Computed values

With hybrid DFT (HSE06), we obtain for GaPtSc (P-62m, #189) a volume of 17 Å³ per atom.